Computed values

r2SCAN run on SrAu2In (P63/mmc) finished: unscreened plasma energy of free electrons = 5.85 eV, least unscreened plasma energy over polarisations = 3.99 eV, lowest plasmon = 8.90 eV, plasmonic quality −ε1/ε2 at 633 nm = 1.3, sunlight absorbed by an opaque piece = 31 %, daylight through a 10 nm film = 49 %
r2SCAN run on AlGa₃Au₄Sr₂ (P4̄m2) finished: unscreened plasma energy of free electrons = 5.07 eV, least unscreened plasma energy over polarisations = 3.63 eV, lowest plasmon = 11.80 eV, plasmonic quality −ε1/ε2 at 633 nm = 0.43, sunlight absorbed by an opaque piece = 31 %, daylight through a 10 nm film = 24 %
r²SCAN+rVV10 run on Pd3In2Bi2 (R-3m) finished: unscreened plasma energy of free electrons = 5.06 eV, least unscreened plasma energy over polarisations = 4.84 eV, lowest plasmon = 11.42 eV, plasmonic quality −ε1/ε2 at 633 nm = 0.24, sunlight absorbed by an opaque piece = 37 %, daylight through a 10 nm film = 29 %
r2SCAN run on Ni₄La₂Si₃P (P4mm) finished: unscreened plasma energy of free electrons = 4.21 eV, least unscreened plasma energy over polarisations = 3.86 eV, lowest plasmon = 15.51 eV, sunlight absorbed by an opaque piece = 48 %, daylight through a 10 nm film = 34 %, width of hyperbolic range = 0.00 eV
r2SCAN run on PtPd₂Ni₄ (Cmmm) finished: unscreened plasma energy of free electrons = 5.95 eV, least unscreened plasma energy over polarisations = 4.81 eV, plasmonic quality −ε1/ε2 at 633 nm = 0.86, sunlight absorbed by an opaque piece = 26 %, daylight through a 10 nm film = 24 %, width of hyperbolic range = 0.00 eV
r2SCAN run on Sr5Ag2Au (I4/mcm) finished: unscreened plasma energy of free electrons = 2.34 eV, least unscreened plasma energy over polarisations = 2.24 eV, lowest plasmon = 3.94 eV, width of clear window above plasmon = 0.00 eV, plasmonic quality −ε1/ε2 at 633 nm = 1.1, sunlight absorbed by an opaque piece = 33 %
r2SCAN run on ZrTi3Mo2 (P4/mmm) finished: unscreened plasma energy of free electrons = 4.62 eV, least unscreened plasma energy over polarisations = 3.25 eV, lowest plasmon = 10.24 eV, plasmonic quality −ε1/ε2 at 633 nm = 0.08, sunlight absorbed by an opaque piece = 36 %, daylight through a 10 nm film = 20 %
r2SCAN run on Sn₄Ag₂Na₃ (C2/m) finished: unscreened plasma energy of free electrons = 3.10 eV, least unscreened plasma energy over polarisations = 2.04 eV, lowest plasmon = 11.43 eV, sunlight absorbed by an opaque piece = 50 %, daylight through a 10 nm film = 15 %, width of hyperbolic range = 0.00 eV
r2SCAN run on RuMnZr₂ (P4/mmm) finished: unscreened plasma energy of free electrons = 3.52 eV, least unscreened plasma energy over polarisations = 3.35 eV, lowest plasmon = 11.09 eV, plasmonic quality −ε1/ε2 at 633 nm = 0.16, sunlight absorbed by an opaque piece = 39 %, daylight through a 10 nm film = 22 %
r²SCAN+rVV10 run on NiBa₂As₂ (C2/m) finished: unscreened plasma energy of free electrons = 1.97 eV, least unscreened plasma energy over polarisations = 0.79 eV, lowest plasmon = 11.45 eV, sunlight absorbed by an opaque piece = 61 %, daylight through a 10 nm film = 42 %, width of hyperbolic range = 0.30 eV
r2SCAN run on Ga₃RuScY₂Ge₂ (Amm2) finished: unscreened plasma energy of free electrons = 2.01 eV, least unscreened plasma energy over polarisations = 1.70 eV, lowest plasmon = 15.24 eV, sunlight absorbed by an opaque piece = 50 %, daylight through a 10 nm film = 21 %, width of hyperbolic range = 0.00 eV
r2SCAN run on AuPt₃La₂Si₄ (P4̄m2) finished: unscreened plasma energy of free electrons = 4.82 eV, least unscreened plasma energy over polarisations = 3.44 eV, lowest plasmon = 15.59 eV, sunlight absorbed by an opaque piece = 45 %, daylight through a 10 nm film = 33 %, width of hyperbolic range = 0.00 eV
r2SCAN run on Au₃CuY₂Si₄ (P4̄m2) finished: unscreened plasma energy of free electrons = 3.82 eV, least unscreened plasma energy over polarisations = 2.13 eV, lowest plasmon = 16.25 eV, sunlight absorbed by an opaque piece = 46 %, daylight through a 10 nm film = 18 %, width of hyperbolic range = 0.00 eV
r2SCAN run on Ga₆Rh₅Ni (C2/m) finished: unscreened plasma energy of free electrons = 4.74 eV, least unscreened plasma energy over polarisations = 4.13 eV, lowest plasmon = 19.14 eV, sunlight absorbed by an opaque piece = 44 %, daylight through a 10 nm film = 31 %, width of hyperbolic range = 0.00 eV
r2SCAN run on CaNiAgGe2 (I-4m2) finished: unscreened plasma energy of free electrons = 5.16 eV, least unscreened plasma energy over polarisations = 4.77 eV, lowest plasmon = 13.69 eV, sunlight absorbed by an opaque piece = 44 %, daylight through a 10 nm film = 40 %, width of hyperbolic range = 0.00 eV
r2SCAN run on PtPdNb₁₄ (Cmmm) finished: unscreened plasma energy of free electrons = 5.11 eV, least unscreened plasma energy over polarisations = 4.37 eV, lowest plasmon = 11.32 eV, plasmonic quality −ε1/ε2 at 633 nm = 0.44, sunlight absorbed by an opaque piece = 30 %, daylight through a 10 nm film = 18 %